Calculated properties

Within HSE06 on r²SCAN+rVV10 geometries, silicon substituted on the hafnium site at the 180° domain wall on (010) in ferroelectric Pca2_1 Hf0.5Zr0.5O2 (polar layers in register with the tetragonal pattern kept, cation planes alternating along c, -1% biaxial strain normal to the polar axis, 0 charge state, defect at non-polar parent-cell coordinates (0, 0, 0), one defect per 53 Å² wall area, wall motion without O leaving its cation tetrahedron) (remark: not checked against measurements; the wall slides freely from some places; an upper bound) is found to have an Ea for domain-wall motion past the defect (overall, easy direction) of 0.993 eV and a ΔE_barrier for the DW to pass the defect, overall, harder direction of 0.993 eV. an O vacancy at the 180° domain wall on (010) in polar orthorhombic (Pca2₁) HfO2 (wall without tetragonal-mode reversal or polar-layer shift, moving with O kept inside its metal tetrahedron, one q = +1 defect per 53 Å² of wall, located at (0.25, 0.25, 0.25) in the non-polar parent cell, 4-fold O site) was studied in LDA on r²SCAN+rVV10 geometries (remark: not checked against measurements; uncorrected for its images' field, which can attract the wall), where its Ea for domain-wall motion past the defect (overall, easy direction) equals 0.659 eV and its ΔE_barrier for the DW to pass the defect, overall, harder direction equals 0.659 eV. Within r²SCAN+rVV10, (Si_Hf, V_O) defect pair at the 180° domain wall parallel to (100) in the polar orthorhombic Pca2₁ phase of HfO2 (tetragonal component reversed, polar layers kept in register, charge 0, sites (0, 0, 0) and (0.25, -0.25, 0.25) in fractional coordinates of the non-polar parent cell, O site coordination 3, 51 Å² of wall for each defect, switching path with O crossing the cation plane) (remark: not checked against measurements; the defect partly reverses its neighbours; a well on the path isn't counted) is found to have an Ea for domain-wall motion past the defect (overall, easy direction) of 0.880 eV and a ΔE_barrier for the DW to pass the defect, overall, harder direction of 1.383 eV. Within r²SCAN on r²SCAN+rVV10 geometries, aluminum substituted on the zirconium site at the 180° domain wall on (100) in ferroelectric Pca2_1 ZrO2 (tetragonal order parameter of equal sign on both sides, polar layers in registry, charge q = -1, defect at (0, 0, 0) referred to the nonpolar parent cell, 51 Å² of wall per defect, wall moves by O shifting within its tetrahedral cation cage) (remark: not checked against measurements; the fixed cell favours places midway through a step; depends on the cell's width; uncorrected for its images' field, which can attract the wall) is found to have an Ea for domain-wall motion past the defect (overall, easy direction) of 0.309 eV and a ΔE_barrier for the DW to pass the defect, overall, harder direction of 0.319 eV.